DFT results

Formula	Space group	System	Theory	Strain component in the direction normal to (0001) [%]
trigonal ordered Ga0.5Al0.5N	P3m1, trigonal	(0001) plane strained biaxially by +1%	GGA-PBE	-0.477
trigonal ordered SnSSe0.5Te0.5	P3m1, trigonal	(0001) plane strained biaxially by +2%	PBE+D3(BJ)	-2.174
rhombohedral BiSb3SeTe5	R3m, rhombohedral	(0001) plane strained biaxially by -1%	PBE+D3(BJ)	1.158
trigonal ordered W0.5Mo0.5Te2	P-3m1, trigonal	(0001) plane strained biaxially by +0.75%	rev-vdW-DF2	-0.375
rhombohedral ordered In0.2Ga0.2Al0.6N	R3m, rhombohedral	(0001) plane strained biaxially by -2%	GGA-PBE	0.827
ScInN2	P3m1	-1% biaxial strain in the (0001) plane	GGA-PBEsol	1.279
rhombohedral ordered In0.75Al0.25As	R3m, rhombohedral	(0001) plane strained biaxially by +1.5%	GGA-PBE	-0.788
trigonal NbS2	P-3m1, trigonal	(0001) plane strained biaxially by +2%	PBE+D3(BJ)	-0.766
rhombohedral perovskite KNbO3	-	(0001) plane strained biaxially by +2%	GGA-PBE	-0.742
quartz-type GeO2	-	(0001) plane strained biaxially by +1.2%	GGA-PBE	-0.599
rhombohedral Hg2Zn5S6Se	R3m, rhombohedral	(0001) plane strained biaxially by -2.25%	GGA-PBE	1.520
alpha-Na2CO3	-	(0001) plane strained biaxially by +1.5%	GGA-PBE	-1.515
trigonal MgZn2S2Se	P3m1, trigonal	(0001) plane strained biaxially by +3%	GGA-PBE	-1.881
trigonal Ga4Al2N3As3	P3m1, trigonal	(0001) plane strained biaxially by -3%	r²SCAN	1.926
2H-WTe2	P63/mmc, hexagonal	(0001) plane strained biaxially by -1.5%	rev-vdW-DF2	0.759
2H-WSe2	-	(0001) plane strained biaxially by -1%	PBE+D3(BJ)	0.403
InGaO3	R3c	+1.5% biaxial strain in the (0001) plane	GGA-PBEsol	-1.276
W2MoN3	P-6m2	+1% biaxial strain in the (0001) plane	GGA-PBEsol	-0.691
Cu5Ge2	R-3m	-1.2% biaxial strain in the (0001) plane	GGA-PBE	0.854
trigonal Te	P3121, trigonal	(0001) plane strained biaxially by +1%	GGA-PBE	-0.620
rhombohedral ordered Mg0.75Zn0.25O	R-3m, rhombohedral	(0001) plane strained biaxially by -1%	GGA-PBE	0.455
trigonal ordered Mg0.25Hg0.375Zn0.375S	P3m1, trigonal	(0001) plane strained biaxially by +2%	GGA-PBE	-1.516
hexagonal MoSeTe	P-6m2, hexagonal	(0001) plane strained biaxially by +1%	rev-vdW-DF2	-0.481
trigonal Hf2ZrS6	P-3m1, trigonal	(0001) plane strained biaxially by -1.5%	PBE+D3(BJ)	0.537